First-principles data

HSE06+D3 predicts that C8H8OSe2 (No. 2) (at a pressure of 0.5 GPa) has a calculated lowest direct band-gap energy E_dir of 2.671 eV.